First-principles data

According to r2SCAN, an O atom (of a hydroxyl; neighbours Zn at 2.15 Å (which has 5 O), In at 2.21 Å (6 O), In at 2.31 Å (5 O); H at 0.967 Å; 0.97 Å from the defect) at interstitial H (charge -1; as a hydroxyl; nearest metals Zn at 2.6 Å, In at 2.7 Å, In at 2.7 Å, Ga at 3.0 Å and Ga at 3.3 Å) in low-density non-crystalline InGaZnO₄ (mass density 5.24 g/cm³) (remark: not checked against measurements; a learned potential made the glass; metals trap two of the electrons, and in HSE06 such forms are almost never as stable as charge +1; includes a lasting rearrangement of the glass; without the cell's charged background, about 0.2 eV higher per unit of positive charge; with the core hole its sign may differ) has an initial-state O 1s binding-energy shift (relative to its element's mean in the defect-free film) of 0.78 eV and an initial-state O 1s binding-energy shift (relative to the same atom without the defect) of 1.52 eV.